Simulation summary

PBEsol run on FePt4Pd (space group P4/mmm), (110) face, 7.7 Å film finished: mean distance to the closest neighbouring atom = 2.645 angstrom, film thickness measured between the outermost atomic centers = 5.937 angstrom, shortest interatomic distance = 2.573 angstrom
r2SCAN run on Ca5InSi2 (space group Fmmm), V_Ca^{0} center (14-fold site), 32-atom cell, from the pure elements finished: energy of formation = 1.9 eV